DFT results

aqueous species Ba(C4H4O6)(OH)(H2O)5⁻, dodecahedral, singlet, ligand bound by 2 carboxyl O, protonated at alcohol O ×2; ligand, in any protonation state: L-tartrate | B3LYP-D4/C-PCM with 12 explicit outer waters | avg. d(Ba–O_carboxyl) 2.812 Å | average Ba–O(hydroxide) bond length 2.699 Å | mean bond length ⟨Ba–Ow⟩ 2.887 Å | no. of H-bonds donated to outer H₂O 7 | total number of HBs accepted from the outer solvating waters 10